Calculated properties

## monoclinic hafnium(IV) oxide, Na at the Hf position (NaHf), defect charge -2, electron spin 1/2, point symmetry ~C1
DFT-HSE06 results
remark: this charge is never the stable one
total spin population on the Hf atoms: -0.02 electrons
total spin population on the Na atoms: 0.01 electrons
total spin population on the O atoms: 1.01 electrons